Calculated properties

Cd3Br4Cl2 (P-1) (-3.6% biaxial strain in the (100) plane) was studied in LDA, where its mean electron mass equals 0.26 electron masses.
A two-dimensional crystal of W3MoS7Te (+2.4% biaxial strain in its plane) was studied in PW91, where its mean electron mass equals 0.33 electron masses.
cubic perovskite cesium zinc trifluoride was studied in LDA+U, where its mean electron mass equals 0.39 electron masses.
InAlO3 (Cc) (+1.5% uniaxial strain along [010]) was studied in PBE, where its mean electron mass equals 0.38 electron masses.
Mg4GeSiO8 (P3m1) (-0.8% uniaxial strain along [0001]) was studied in rev-vdW-DF2, where its mean electron mass equals 0.41 electron masses.
Within revTPSS, AgLi3H8N4 (I-4) (+1.5% biaxial strain in the (001) plane) is found to have a mean electron mass of 0.51 electron masses.
ZrTiCl8 (P2) (+1.5% biaxial strain in the (001) plane) was studied in r2SCAN (remark: doubtful), where its mean electron mass equals 5.81 electron masses.
Cd2HgF6 (Immm) was studied in LDA, where its mean electron mass equals 0.34 electron masses.
Within PBEsol, tantalum nitride (I41md) (+2% biaxial strain in the (001) plane) (remark: doubtful) is found to have a mean electron mass of 0.30 electron masses.
Ag5Ti2F13 (C2/m) (+1.5% biaxial strain in the (001) plane, other dimensions held) was studied in PBE (remark: doubtful), where its mean electron mass equals 1.02 electron masses.
GeSi9 (Cm) (+2% uniaxial strain along [010], other dimensions held) was studied in LAK, where its mean electron mass equals 0.31 electron masses.
A two-dimensional crystal of germanium selenide (-1.6% uniaxial strain in its plane, at right angles to a shortest lattice vector) was studied in PBE, where its mean electron mass equals 0.32 electron masses.